ordered Ba₀.₅Sr₀.₅HfO₃ (space group No. 38) was studied in HSE06@PBE, where its calculated band-gap energy equals 5.47 eV.
Within DFT-PBEsol, V₂MoRu (space group No. 225) (at 3 GPa) is found to have a min. optical phonon freq. at Γ (imag. as negative) of 207.1 cm^-1.
Within DFT-PBE, Dy₂Fe₁₄Al₃ (space group No. 166) is found to have a unit-cell edge length a of 8.438 Å and a c lattice constant of 12.62 Å.
Bi₂Te₃ (space group No. 166) (+1.5% biaxial strain in the (0001) plane, other dimensions held) was studied in PBE+D3(BJ) (remark: doubtful: the gap is so narrow that the bands may be inverted), where its electron effective mass equals 0.08 m₀. Experiment gives unstrained Bi2Te3 (tetradymite, R-3m) an electron mass of 0.58 m_e (density-of-states).